Computed values

- α-cristobalite SiO2(101) with 4.9 single silanols per nm², reaction Ga-O-H* + SiMe3(NMe2) → Ga-O-SiMe3* + HNMe2 (next cycle's ligand exchange; following O-H* + GaMe3 → O-GaMe2* + CH4 and then O-GaMe2* + H2O → O-GaMe(OH)* + CH4 and then O-GaMe(OH)* + H2O → O-Ga(OH)2* + CH4; the grafted Ga is bonded to one O and one OH of the surface), 1.63 nm² cell: r2SCAN+rVV10 (remark: the starting surface has a lower form) E_HOMO − E_vac of the slab before the reaction step -7.76 eV, lowest unoccupied eigenvalue of the slab prior to the step (E_vac = 0) -1.70 eV, slab HOMO energy vs. vacuum after reaction (any gas-phase product removed) -6.98 eV, position of the reacted slab's lowest empty electronic state relative to E_vac after release of any product gas -1.55 eV
- (2×1) reconstruction of clean Si(001), reaction B(CH3)3(g) → B(CH3)2* + CH3* (dissociative adsorption; the two halves go to the two atoms of one dimer) at whichever two nearby dimer atoms give the lowest path (bare Si and bare Si), A_cell = 2.36 nm²: r2SCAN+rVV10 (remark: its k-points omit Γ, so the gap may be too wide) E_HOMO − E_vac of the slab before the reaction step -5.35 eV, lowest unoccupied eigenvalue of the slab prior to the step (E_vac = 0) -4.77 eV
- amorphous Ta₂O₅ surface with 4.7 OH groups per square nanometer, reaction O-AlMe2* + H2O → O-AlMe(OH)* + CH4 (co-reactant's ligand exchange; following O-H* + AlMe3 → O-AlMe2* + CH4; the grafted Al is bonded to one O and one OH of the surface), A_cell = 1.27 nm²: r2SCAN+rVV10 (remark: one patch of a glass that a learned potential made) E_HOMO − E_vac of the slab before the reaction step -6.00 eV, lowest unoccupied eigenvalue of the slab prior to the step (E_vac = 0) -3.55 eV, slab HOMO energy vs. vacuum after reaction (any gas-phase product removed) -6.12 eV, position of the reacted slab's lowest empty electronic state relative to E_vac after release of any product gas -3.16 eV
- Si0.5Ge0.5(100)-(2×1), with one F on each dimer atom, etch step (*Ge)(*Si)(*SiF)GeF + F2(g) → (*Si)(*SiF)GeF2 + *GeF (F2 breaking the Ge-Ge back bond), at the Ge that starts bonded to F at 1.75, Si at 2.40, Si at 2.47 and Ge at 2.43 Å, whose 2.43 Å bond breaks, 1.22 nm² cell: r2SCAN+rVV10 (remark: its k-points omit Γ, so the gap may be too wide; one random arrangement of the alloy) E_HOMO − E_vac of the slab before reaction -7.05 eV, vacuum-referenced lowest unoccupied eigenvalue of the slab prior to the step -5.64 eV, highest occupied energy level of the slab relative to vacuum after the reaction step and removal of any gaseous product -7.29 eV, bottom of the slab's unoccupied states relative to vacuum at the end of the step, with any evolved gas removed -5.70 eV
- otherwise clean GaP(110) surface, reaction Cl* + H* → HCl(g) (recombinative desorption) at two bonded surface atoms (Ga-Cl and P-H), A_cell = 1.25 nm²: r2SCAN+rVV10 (remark: its k-points omit Γ, so the gap may be too wide) E_HOMO − E_vac of the slab before the reaction step -6.01 eV, lowest unoccupied eigenvalue of the slab prior to the step (E_vac = 0) -4.10 eV, slab HOMO energy vs. vacuum after reaction (any gas-phase product removed) -5.79 eV
- hydroxylated Al₂O₃(0001) of the α phase, with 15.3 bridging OH groups per nm², reaction O-H* + SiMe2(OMe)2 → O-SiMe2(OMe)* + MeOH (first ligand exchange), A_cell = 1.37 nm²: r2SCAN+rVV10 E_HOMO − E_vac of the slab before the reaction step -5.57 eV, lowest unoccupied eigenvalue of the slab prior to the step (E_vac = 0) -0.60 eV, out-of-plane dipole moment change per cell from the starting surface to the transition state (outward positive) -0.13 e Å
- H-terminated Ge(110) (one H per surface Ge atom), etch step (*Ge)(*GeH)GeF2 → the surface without it + GeF2(g) (GeF2 leaving; once the site has reacted with 1 HF), A_cell = 1.36 nm²: r2SCAN+rVV10 (remark: its k-points omit Γ, so the gap may be too wide) E_HOMO − E_vac of the slab before reaction -5.24 eV, vacuum-referenced lowest unoccupied eigenvalue of the slab prior to the step -3.19 eV, highest occupied energy level of the slab relative to vacuum after the reaction step and removal of any gaseous product -5.02 eV
- CrF3(01-12) at its fivefold site, 1.27 nm² cell: r2SCAN+rVV10 HOMO level of the slab relative to vacuum -7.92 eV, conduction band minimum of the slab relative to vacuum -6.41 eV
- β-Si3N4(0001) with 6.0 NH2 and 6.0 NH per nm², reaction N-AlMe(NH2)* + NH3 → N-Al(NH2)2* + CH4 (co-reactant's ligand exchange; following N-H* + AlMe3 → N-AlMe2* + CH4 and then N-AlMe2* + NH3 → N-AlMe(NH2)* + CH4; the grafted Al is bonded to one N and two NH2 of the surface), 1.50 nm² cell: r2SCAN+rVV10 E_HOMO − E_vac of the slab before the reaction step -4.55 eV, lowest unoccupied eigenvalue of the slab prior to the step (E_vac = 0) -0.84 eV, slab HOMO energy vs. vacuum after reaction (any gas-phase product removed) -4.44 eV, position of the reacted slab's lowest empty electronic state relative to E_vac after release of any product gas -0.80 eV
- OH- and H-covered (101̄0) face of GaN (one OH on each topmost gallium, one H on each topmost nitrogen), etch step *NH + HF(g) → F (on 1 Ga) + *NH-H (HF splitting its H-F bond), A_cell = 0.99 nm²: r2SCAN+rVV10 E_HOMO − E_vac of the slab before reaction -6.52 eV, vacuum-referenced lowest unoccupied eigenvalue of the slab prior to the step -3.64 eV, change in surface-normal dipole per cell at the TS vs. the pre-reaction surface (outward positive) -0.14 e Å
- pristine (110) facet of InP, reaction H2O(g) → OH* + H* (dissociative adsorption; OH goes to the In atom and H to the P atom) at two bonded surface atoms (bare In and bare P), A_cell = 1.47 nm²: r2SCAN+rVV10 (remark: its k-points omit Γ, so the gap may be too wide) E_HOMO − E_vac of the slab before the reaction step -5.61 eV, lowest unoccupied eigenvalue of the slab prior to the step (E_vac = 0) -3.66 eV